Simulation summary

We ran optB88-vdW on Ru4Nb3Ta (No. 139) and found that its density of states within about 0.4 eV of the Fermi level is 1.124 states/eV per atom.
We ran r²SCAN on W_Nb in delta′-niobium nitride (No. 194) (1/18 substitution) and found that its density of states within about 0.4 eV of the Fermi level is 0.155 states/eV per atom.
When In7Cu3 (No. 229) is calculated with r²SCAN, the density of states within about 0.4 eV of the Fermi level is 0.374 states/eV per atom.
When a neutral C vacancy (site 4 of 4) in HfTi5C3 (C2/m) (36-atom cell) is calculated with r2SCAN+SOC, the density of states within about 0.4 eV of the Fermi level is 0.666 states/eV per atom.
When Sn_Al (next to 6 Ni) in Al9Cu2Ni2Pt2 (No. 164) (1/27 substitution) is calculated with HSE, the density of states within about 0.4 eV of the Fermi level is 0.172 states/eV per atom.
We ran HSE on Sn substituting for P (8-fold site) in WP2 (C2/m) (1 in 24) and found that its density of states within about 0.4 eV of the Fermi level is 0.246 states/eV per atom.
When Sb_Ta in NbTa2N3 (No. 194) (1/16 substitution) is calculated with mBEEF, the density of states within about 0.4 eV of the Fermi level is 0.275 states/eV per atom.
When neutral H_i in NiPt14V (No. 123) (32-atom supercell) is calculated with GGA-PBEsol, the density of states within about 0.4 eV of the Fermi level is 1.252 states/eV per atom and the spin polarisation near the Fermi level is -3.42 %.
When a vanadium-on-In substitution in rock salt indium nitride (No. 225) (1/16 substitution) is calculated with GGA-PBEsol, the density of states within about 0.4 eV of the Fermi level is 0.149 states/eV per atom, the spin polarisation near the Fermi level is 86.13 %, the net spin moment of the cell is 1.914 μB and the largest spin moment on one atom is 1.643 μB.
When neutral Sr_i in Al2Ga3Sr3 (No. 11) (32-atom supercell) is calculated with rMS-RPBEl, the density of states within about 0.4 eV of the Fermi level is 0.348 states/eV per atom.
We ran GGA-PBEsol on Fe3Pt2Ni7 (P-4m2) and found that its density of states within about 0.4 eV of the Fermi level is 0.945 states/eV per atom, its spin polarisation near the Fermi level is -57.86 %, its shear modulus (Hill average) is 105.7 GPa, its Young's modulus (Hill average) is 275.4 GPa, its elastic constant C11 is 324.4 GPa and its elastic constant C12 is 187.2 GPa.
We ran TM on Al5Ni3PtRu (No. 99) and found that its density of states within about 0.4 eV of the Fermi level is 0.421 states/eV per atom.
We ran r2SCAN+SOC on Ni_Cu in InCu2Sc2 (No. 127) (1/12 substitution) and found that its density of states within about 0.4 eV of the Fermi level is 0.631 states/eV per atom.
When neutral V_Ti in CuWTi2 (No. 123) (32-atom supercell) is calculated with r2SCAN+D3(BJ)-ATM, the density of states within about 0.4 eV of the Fermi level is 0.948 states/eV per atom.
We ran GGA-PBEsol on S_P (next to 2 Pd and 2 Si) in PdSi2P3 (No. 44) (1/15 substitution) (remark: doubtful: the average over energy may be far from the value at the Fermi level itself, and can even change the other way) and found that its density of states within about 0.4 eV of the Fermi level is 0.167 states/eV per atom.
When neutral V_Hf in a sheet of TiZrHf2Te8 (36-atom supercell) is calculated with HSE, the density of states within about 0.4 eV of the Fermi level is 0.275 states/eV per atom.
We ran LDA on a neutral Ti vacancy in ZrTi2In5 (I4/mmm) (32-atom cell) and found that its density of states within about 0.4 eV of the Fermi level is 0.600 states/eV per atom.
When Al3NiPt2 (No. 160) is calculated with GGA-PBEsol, the density of states within about 0.4 eV of the Fermi level is 0.510 states/eV per atom.
When Mo substituting for Fe (site 1 of 3) in Fe5Ge3 (C2/c) (1 in 20) is calculated with GGA-PBEsol, the density of states within about 0.4 eV of the Fermi level is 0.935 states/eV per atom, the spin polarisation near the Fermi level is -34.26 %, the net spin moment of the cell is 31.6 μB and the largest spin moment on one atom is 2.203 μB.
When Nb5Te4 (No. 87) is calculated with vdW-DF2, the density of states within about 0.4 eV of the Fermi level is 0.653 states/eV per atom.
We ran optB88-vdW on B_Al (site 1 of 4) in Al4Ga4N7As (No. 8) (1/8 substitution) and found that its density of states within about 0.4 eV of the Fermi level is 0.038 states/eV per atom.
When Ag_Pd in Al3Pd2Sc3Si (No. 157) (1/12 substitution) is calculated with HSE, the density of states within about 0.4 eV of the Fermi level is 0.343 states/eV per atom.
We ran GGA-PBEsol on Ca substituting for V in B2 VRu (Pm-3m) (6.25% Ca) and found that its density of states within about 0.4 eV of the Fermi level is 1.377 states/eV per atom.
We ran GGA-PBEsol on neutral Fe_Mn (14-fold site) in Fe4Mn8Y (No. 139) (26-atom supercell) (remark: doubtful: it relaxed to a cell whose proportions differ from the given one's by over 8%) and found that its density of states within about 0.4 eV of the Fermi level is 1.313 states/eV per atom, its spin polarisation near the Fermi level is 5.34 %, its net spin moment of the cell is 7.078 μB and its largest spin moment on one atom is 1.820 μB.